DFT results

r²SCAN+rVV10 gives an isolated slab with 8 metal-atom layers built from bulk P42/nmc HfO₂ in the (112) orientation (Miller indices based on a 3.6 × 3.6 × 5.2 Å unit cell, relaxed in-plane lattice constants, areas taken before relaxation, unpassivated) (remark: this method missed its lab check; the film left that phase as it relaxed, and what it became depends on the search) a percent change in the distance between cation planes 1 and 2 with respect to the bulk (counting inward from each surface and averaging the two) of -11.2 %, a percent change in the distance between cation planes 2 and 3 with respect to the bulk (counting inward from each surface and averaging the two) of 9.2 %, a percent change in the distance between cation planes 3 and 4 with respect to the bulk (counting inward from each surface and averaging the two) of 9.7 % and a percent change in the distance between cation planes 4 and 5 with respect to the bulk (counting inward from each surface and averaging the two) of 5.4 %.

r²SCAN+rVV10 gives a freestanding Hf₀.₅Zr₀.₅O₂ membrane with (011) faces and 8 cation layers, derived from the monoclinic P21/c polymorph (hafnium planes alternating with zirconium planes, each surface having 1 oxygen atom(s) per 38 Å² cell replaced with 2 fluorine atoms apiece) (remark: not checked against measurements) a deviation of the cation interplanar spacing d_1,2 from its bulk value (planes indexed from the higher-vacuum-level surface) of -7.2 %, a deviation of the cation interplanar spacing d_2,3 from its bulk value (planes indexed from the higher-vacuum-level surface) of 2.8 %, a deviation of the cation interplanar spacing d_3,4 from its bulk value (planes indexed from the higher-vacuum-level surface) of -1.2 %, a deviation of the cation interplanar spacing d_4,5 from its bulk value (planes indexed from the higher-vacuum-level surface) of 0.8 %, a deviation of the cation interplanar spacing d_5,6 from its bulk value (planes indexed from the higher-vacuum-level surface) of -1.1 % and a deviation of the cation interplanar spacing d_6,7 from its bulk value (planes indexed from the higher-vacuum-level surface) of 2.7 %.

r²SCAN+rVV10 gives a free-standing (-101) film of 12 cation layers cut from monoclinic (P21/c) ZrO2 (bare) (remark: this method missed its lab check) a percent change in the distance between cation planes 1 and 2 with respect to the bulk (counting inward from each surface and averaging the two) of -12.3 %, a percent change in the distance between cation planes 2 and 3 with respect to the bulk (counting inward from each surface and averaging the two) of -6.0 %, a percent change in the distance between cation planes 3 and 4 with respect to the bulk (counting inward from each surface and averaging the two) of 1.8 %, a percent change in the distance between cation planes 4 and 5 with respect to the bulk (counting inward from each surface and averaging the two) of -1.8 %, a percent change in the distance between cation planes 5 and 6 with respect to the bulk (counting inward from each surface and averaging the two) of -0.5 % and a percent change in the distance between cation planes 6 and 7 with respect to the bulk (counting inward from each surface and averaging the two) of 0.1 %.

r²SCAN+rVV10 predicts that an isolated slab of 3 cation layers cleaved from bulk brookite TiO₂ parallel to (001) (indexed with a = 9.2 Å, b = 5.4 Å, c = 5.1 Å, no adsorbates) (remark: this method missed its lab check; it may have no barrier to the lower form; only metastable) has a percent change in the distance between cation planes 1 and 2 with respect to the bulk (counting inward from each surface and averaging the two) of -0.7 %.

r²SCAN+rVV10 gives a (001)-cut slab of θ-Al₂O₃ (C2/m) with 6 cationic layers and vacuum on both sides (indexed on a 11.8 × 2.9 × 5.6 Å cell, 2×1 cell, with 1 × (O added as a peroxide) on each face per 34 Å² cell) (remark: not checked against measurements) a percent change in the distance between cation planes 1 and 2 with respect to the bulk (counting inward from each surface and averaging the two) of 1.6 %, a percent change in the distance between cation planes 2 and 3 with respect to the bulk (counting inward from each surface and averaging the two) of 0.0 % and a percent change in the distance between cation planes 3 and 4 with respect to the bulk (counting inward from each surface and averaging the two) of -0.2 %.